molybdenum nickel phosphide (MoNiP) (#62), (112)-oriented surface, NSP calculation by r²SCAN => E_surf 1.55 J/m2
AgCu16Hg8Si7Te24S8 (11-2) (#8) by r²SCAN+rVV10 => E_surf 0.48 J/m2
tetradymite-type Bi2Te2Se (0001) (#166) by r²SCAN+rVV10 => E_surf 0.15 J/m2
sodium strontium phosphide (NaSrP) (#189), (10-10)-oriented surface by r²SCAN => E_surf 0.78 J/m2
Ca3Au3In (Pnma), (100) surface by PBEsol => E_surf 0.85 J/m2
BaB2Se6 (Cmce), (001) surface by r²SCAN+rVV10 => E_surf 0.15 J/m2
Zr3SiN (011) (#63) by r²SCAN => E_surf 2.13 J/m2
intermetallic MnRh4In3 (112) (#123) by r²SCAN+rVV10 => E_surf 1.86 J/m2
yttrium iridium germanide (Y2Ir2Ge) (#71), (101)-oriented surface by r²SCAN => E_surf 1.37 J/m2
niobium phosphide (Nb3P) (#86), (100)-oriented surface by r²SCAN => E_surf 2.46 J/m2
strontium bismuth zirconium oxide (Sr8BiZr7O24) (#2), (201)-oriented surface by r²SCAN => E_surf 1.13 J/m2
Sb3Te2 (0001) (#166) by r²SCAN => E_surf 0.13 J/m2
intermetallic Ti2Ni3Zn (20-23) (#194) by r²SCAN => E_surf 2.12 J/m2
niobium chromium nitride (Nb3Cr3N) (#227), (110)-oriented surface by r²SCAN => E_surf 2.58 J/m2
zinc beryllium selenide (ZnBe2Se3) (#9), (33-1)-oriented surface by r²SCAN+rVV10 => E_surf 0.65 J/m2
intermetallic Y2ReAl3 (10-11) (#166) by r²SCAN+rVV10 => E_surf 1.70 J/m2
bismuth magnesium oxide (BiMg2O4) (#227), (100)-oriented surface by r²SCAN => E_surf 1.04 J/m2
gadolinium nickel carbide (Gd4Ni3C5) (#12), (101)-oriented surface by r²SCAN => E_surf 1.38 J/m2
BaSrNdSbO6 (210) (#216) by r²SCAN (remark: may be polar) => E_surf 1.24 J/m2
Cd5TeS4 (001) (#119) by r²SCAN => E_surf 0.48 J/m2
praseodymium nickel germanide (PrNiGe2) (#63), (111)-oriented surface, NSP calculation by r²SCAN => E_surf 1.21 J/m2
AgCuHgSnTe4 (102) (#82) by r²SCAN+rVV10 => E_surf 0.42 J/m2
ScW7Mo24 (Fm-3m), (311) surface by r²SCAN => E_surf 3.39 J/m2
intermetallic MnCoAl5 (102) (#123) by r²SCAN => E_surf 1.52 J/m2
intermetallic ZrPd2 (112) (#139) by r²SCAN => E_surf 1.72 J/m2
MnNi5 (Cmmm), (151) surface by r²SCAN => E_surf 2.44 J/m2
calcium iridium vanadium oxide (Ca7Ir16VO48) (#1), (1-20)-oriented surface by r²SCAN (remark: may be polar) => E_surf 0.98 J/m2
cerium silver silicide (CeAg2Si2) (#139), (112)-oriented surface by r²SCAN => E_surf 1.18 J/m2
mercury cadmium zinc sulfide (Hg2CdZnS4) (#121), (001)-oriented surface by r²SCAN+rVV10 => E_surf 0.37 J/m2
zirconium niobium nitride (Zr7NbN8) (#225), (100)-oriented surface by r²SCAN => E_surf 1.56 J/m2
YWO4 (Cmmm), (010) surface by r²SCAN => E_surf 0.91 J/m2
GaBP2 (I-42d), (110) surface by r²SCAN => E_surf 1.18 J/m2